Calculated properties

Compound & Case & Functional & Remark & Result \\
\hline
bare wurtzite ZnO(10-10) & ordered monolayer of the carboxylic acid C13H26O2 (R-COOH → RCOO* + H*, R = dodecyl, H* on a surface anion), 4.47 molecules per nm², 3 per cell & r2SCAN+rVV10 on rev-vdW-DF2 geometries & not checked against measurements & reaction energy per molecule relative to the uncoated surface and gas-phase molecules (negative = favorable) -3.06 eV \\
unmodified aluminum (111) & ordered monolayer of the phosphonic acid C18H39O3P (R-PO(OH)2 → RPO3H* + ½ H2, R = octadecyl), surface density 4.15 molecules per nm², 2 in each cell & r2SCAN+rVV10 on rev-vdW-DF2 geometries & not checked against measurements; a thicker slab binds a little more weakly & reaction energy per molecule relative to the uncoated surface and gas-phase molecules (negative = favorable) -3.89 eV \\
pristine (101) face of TiO2 in the anatase structure & ordered monolayer of the phosphonic acid C6H6F9O3P (R-PO(OH)2 → RPO3H* + H*, R = 1H,1H,2H,2H-perfluorohexyl, H* on a surface anion), surface density 2.58 molecules per nm², 1 in each cell & BEEF-vdW on rev-vdW-DF2 geometries & not checked against measurements & reaction energy per molecule relative to the uncoated surface and gas-phase molecules (negative = favorable) -2.13 eV \\
unmodified nickel (111) & ordered monolayer of the carboxylic acid C7H5F9O2 (R-COOH → RCOO* + ½ H2, R = 1H,1H,2H,2H-perfluorohexyl), surface density 2.75 molecules per nm², 1 in each cell & BEEF-vdW on rev-vdW-DF2 geometries & not checked against measurements & reaction energy per molecule relative to the uncoated surface and gas-phase molecules (negative = favorable) -0.99 eV; bare-surface work function Φ0 5.27 eV \\